Calculated properties

Compound; Symmetry; System; Functional; Result
GdVO₄; I4₁/a; (001) surface plane, top layer 2 O, then GdV; DFT-r2SCAN; outer atoms move out from slab middle (O) -0.03 Å
La4B4Br5; C2/m; (10-1) surface, ending in Br over LaBr2; r2SCAN+rVV10; outer atoms move out from slab middle (Br) -0.22 Å
ScPtGe; Pnma; (001) surface, ending in Sc over PtGe; DFT-r2SCAN; outer atoms move out from slab middle (Sc) -0.34 Å
PaN; Fm3̄m; (110) surface plane, top layer PaN, then PaN; DFT-r2SCAN; "outer atoms move out from slab middle (Pa) -0.06 Å; outer atoms move out from slab middle (N) -0.24 Å"
In₂BP₃O₁₂; P6₃/m; (101̄2) surface plane, top layer O (out of InO), then a half-occupied layer of O, a half-occupied layer of O, a half-occupied layer of O, a half-occupied layer of O, P, P, In (out of InO) and 2 O; DFT-r2SCAN; outer atoms move out from slab middle (O) 0.07 Å
FePd₅; Cmmm; (110) surface plane, top layer a half-occupied layer of Fe, then Pd; DFT-r2SCAN; outer atoms move out from slab middle (Fe) -0.38 Å
MgAlON; Pca2₁; (010) surface plane, top layer MgO, then AlN; DFT-r2SCAN; "outer atoms move out from slab middle (O) -0.02 Å; outer atoms move out from slab middle (Mg) -0.14 Å"
CoSb2S2O4F12; P-1; (010) surface, ending in F over F and S; r2SCAN+U+rVV10; outer atoms move out from slab middle (F) -0.09 Å